Simulation summary

According to PBEsol ΔSCF on r2SCAN geometries, a defect pair of C substituting for N and Mg substituting for B in zinc blende boron nitride (charge 0, atom: Mg with 3 N at 1.83 Å and 1 C at 1.91 Å, part of the defect) (remark: such values missed their lab check, which had only other elements; the frozen core may make Mg's shifts 10 to 20% too large; less sure, as charge may have moved towards the hole) has a Mg 2p XPS chemical shift vs. Mg on the B site (q = -1) of 1.46 eV.
At the r2SCAN on r2SCAN+rVV10 geometries level, the reaction W-O + NH3 → W-NH2 + H-O of one molecule with one W-O bond in a-WO₃ (at a typical 1.69 Å W–O bond, attacked W bonded to 6 O, leaving O bonded to 1 W) (remark: barely checked against measurements; a learned potential made the glass; its cells are open ones, with large voids; probably about 0.2 eV too low, to judge by coupled cluster on molecules; the search is unsure in glasses with a metal; the attacked bond doesn't fully break) shows a transition-state energy relative to the gas-phase molecule and pristine glass of 1.05 eV.
At the PBEsol on r2SCAN geometries level, dissolved Ir in TiN (Fm-3m) (rich limits set by the pure elements or spontaneous vacancies, ignoring other compounds) (remark: not checked against measurements) shows an equilibrium E_a for interstitial diffusion from the ground-state site, Ti-rich of 6.36 eV and an equilibrium E_a for interstitial diffusion from the ground-state site, N-rich of 8.54 eV.
At the r²SCAN level, Bi diffusion via vacancies in trigonal tantalum heminitride (P3̄1m, No. 162) (on the Ta sublattice, in a pair with one Ta vacancy) (remark: not checked against measurements; activation energies built on it missed their lab check) shows a migration barrier within the (001) plane of 4.56 eV, an upper bound on the barrier to 3D long-range migration, E_m of 5.25 eV and a highest saddle-point energy for solute jumps, relative to the most stable solute–vacancy pair of 4.35 eV.